First-principles data

crystal	system	method	remark	shortest bond length Mo-Mo [Å]	longest bond length Mo-Mo [Å]	bond length Mo-Ti (to the adsorbate) [Å]	bond length Mo-I (to the adsorbate) [Å]
clean Mo(110)	surface Mo atom (bonded to 10 Mo, and to Ti and I of the adsorbate; level with the adsorbate-free surface's top heavy atom; one of 2 alike) beside intact adsorbed TiI4, coverage = 0.89/nm2	r²SCAN+rVV10	partly dissociated, with a bond stretched by over 18%; at best metastable, as a reacted form is lower	2.61	3.20	2.52	2.93